The Lu–F complex (Lu_Hf–F_O) in monoclinic HfO2 (charge -1, spin 1/2, on the O site with 3 Hf at a mean 2.08 Å, about C1 symmetry, nucleus: Hf with 7 O at 2.04 to 2.26 Å, 5.65 Å from the atom with the most spin) was studied in PBEsol on HSE06 geometries (remark: hardly checked against measurements for such a metal; the orbital term is left out, and may be large; the isotropic part lacks core polarization), where its isotropic ¹⁷⁷Hf hyperfine coupling a equals 18.2 MHz and its axial ¹⁷⁷Hf hyperfine coupling b (A∥ = a + 2b) equals -0.55 MHz.